triclinic Ag2ZnSnS3Te (P1, triclinic), As on the Te site, 1/4 substitution / DFT-LDA (remark: doubtful: the moment doesn't fit the electron count, so bands are partly filled on this k-mesh) / net spin moment of the cell: 0.662 μB / largest spin moment on one atom: 0.283 μB
trigonal Ca3Fe3Si2SbO14 (P321, trigonal), neutral Si monovacancy, 46-atom supercell / r²SCAN (remark: not the ground state; doubtful) / net spin moment of the cell: 26 μB / largest spin moment on one atom: 3.907 μB
monoclinic Na2ScSbTe4 (P2/m, monoclinic), Ti on the Sb site, 1/4 substitution / GGA-PBEsol / net spin moment of the cell: 1 μB / largest spin moment on one atom: 0.832 μB
YScTi2O7 (C2), N substituting for O (site 3 of 4), 14.3% N / GGA-PBEsol / net spin moment of the cell: 1 μB / largest spin moment on one atom: 0.507 μB
Ta5Mo4Fe (P4/mmm), neutral Ta-on-Fe antisite, 40-atom cell / GGA-PBEsol (remark: doubtful) / net spin moment of the cell: 0.809 μB
triclinic CaAsSe3 (P1, triclinic), S on the As site (site 1 of 2), 1/6 substitution / DFT-LDA (remark: doubtful: the moment doesn't fit the electron count, so bands are partly filled on this k-mesh) / net spin moment of the cell: 0.559 μB / largest spin moment on one atom: 0.160 μB
Al5P4Sb (I-4), neutral P interstitial, 40-atom cell / rev-vdW-DF2 / net spin moment of the cell: 1 μB / largest spin moment on one atom: 0.227 μB
orthorhombic MnPO4 (manganese(III) phosphate) (Pnma, orthorhombic), Ti on the Mn site, x_Ti = 25% / r²SCAN+rVV10 (remark: not the ground state) / net spin moment of the cell: 13 μB / largest spin moment on one atom: 4.070 μB
tetragonal strontium tungstate, Pt on the W site, x_Pt = 25% / GGA-PBEsol / net spin moment of the cell: 2 μB / largest spin moment on one atom: 0.561 μB
monoclinic arsenic tritelluride, vanadium on the Te site (site 1 of 3), x_V = 8.33% / DFT-LDA (remark: doubtful: the moment doesn't fit the electron count, so bands are partly filled on this k-mesh) / net spin moment of the cell: 2.187 μB / largest spin moment on one atom: 1.842 μB
rhombohedral β-CuCNS, Ga on the C site, 1/8 substitution / r²SCAN / net spin moment of the cell: 0.999 μB / largest spin moment on one atom: 0.208 μB
tetragonal NiAl2O4 (nickel aluminate) (I4_1/amd, tetragonal), Ru on the Al site, 1/8 substitution / HISS / net spin moment of the cell: 9 μB / largest spin moment on one atom: 1.745 μB
CdCrF6 (R-3), neutral Cr-on-Cd antisite, 32-atom cell / GGA-PBEsol / net spin moment of the cell: 12 μB / largest spin moment on one atom: 2.444 μB
orthorhombic CrAsSe (Pca2_1, orthorhombic), neutral antisite Cr on the Se sublattice, 24-atom supercell / PBEsol+U / net spin moment of the cell: 30 μB / largest spin moment on one atom: 3.992 μB
davemaoite (calcium metasilicate) (Pm-3m, cubic), Pd on the Ca site, x_Pd = 12.5% / PBE0-1/3 / net spin moment of the cell: 2 μB / largest spin moment on one atom: 1.605 μB
monoclinic Be2La2O5 (C2/c, monoclinic), neutral H interstitial, 36-atom supercell / r²SCAN+D3(BJ)-ATM / net spin moment of the cell: 1 μB / largest spin moment on one atom: 0.162 μB
hexagonal gadolinium indate, F on the O site (site 4 of 4), 1/18 substitution / GGA-PBEsol (remark: doubtful) / net spin moment of the cell: 41.94 μB / largest spin moment on one atom: 6.863 μB
Ga6AlAs4Sb3 (Cm), neutral Sb vacancy (site 3 of 3), 42-atom cell / DFT-LDA (remark: doubtful) / net spin moment of the cell: 0.000 μB / largest spin moment on one atom: 0.000 μB
rhombohedral TlCoB2O6 (R-3, rhombohedral), neutral B monovacancy, 30-atom supercell / GGA-PBEsol / net spin moment of the cell: 3 μB / largest spin moment on one atom: 0.559 μB
tetragonal RbGaHf2O6 (P4/mmm, tetragonal), neutral antisite Ga on the Hf sublattice, 30-atom supercell / r²SCAN / net spin moment of the cell: 1 μB / largest spin moment on one atom: 0.302 μB
BaCuSi2O6 (I4/mmm), neutral Cu-on-Si antisite, 40-atom cell / r²SCAN / net spin moment of the cell: 2.95 μB / largest spin moment on one atom: 0.682 μB
monoclinic In3AlN4 (Pm, monoclinic), neutral In monovacancy (site 6 of 6), 32-atom supercell / r²SCAN / net spin moment of the cell: 3 μB / largest spin moment on one atom: 0.710 μB
monoclinic Sr2RuFeO6 (C2/m, monoclinic), neutral Sr monovacancy, 40-atom supercell / AM05 (remark: doubtful: the moment doesn't fit the electron count, so bands are partly filled on this k-mesh) / net spin moment of the cell: 19.81 μB / largest spin moment on one atom: 3.493 μB
tetragonal Ga4AlP4As (I-4m2, tetragonal), neutral antisite Al on the P sublattice (next to 2 Al and 2 Ga), 50-atom supercell / GGA-PBEsol / net spin moment of the cell: 1.945 μB / largest spin moment on one atom: 0.256 μB
InS, Ge substituting for In in a sheet, 1 in 18 / r²SCAN+D3(BJ)-ATM (remark: doubtful) / net spin moment of the cell: 0.500 μB / largest spin moment on one atom: 0.074 μB
monoclinic cobalt metagermanate, neutral O monovacancy (site 2 of 3), 40-atom supercell / GGA-PBEsol / net spin moment of the cell: 24 μB / largest spin moment on one atom: 2.575 μB
SnSi10C (Pm), neutral Si vacancy (site 7 of 10), 48-atom cell / r²SCAN (remark: doubtful) / net spin moment of the cell: 0.000 μB / largest spin moment on one atom: 0.000 μB
orthorhombic CaZrF6 (calcium hexafluorozirconate) (Cmme, orthorhombic), neutral antisite Ca on the Zr sublattice, 32-atom supercell / r²SCAN / net spin moment of the cell: 2 μB
Cs2NiAs2 (C2/c), Se substituting for As, 1 in 12 / r²SCAN+rVV10 / net spin moment of the cell: 1 μB / largest spin moment on one atom: 0.249 μB
triclinic Ti2HgCl4 (P-1, triclinic), S on the Cl site (site 2 of 2), 1/16 substitution / r²SCAN+D3(BJ) (remark: doubtful: the cell isn't fully relaxed) / net spin moment of the cell: 5 μB / largest spin moment on one atom: 1.260 μB
Mg2AgGaS4 (I-42m), P substituting for S, 1 in 16 / GGA-PBEsol / net spin moment of the cell: 0.998 μB / largest spin moment on one atom: 0.219 μB
monoclinic CsC2O2 (C2/m, monoclinic), N on the C site, 1/16 substitution / r²SCAN+D3(BJ) / net spin moment of the cell: 1 μB / largest spin moment on one atom: 0.201 μB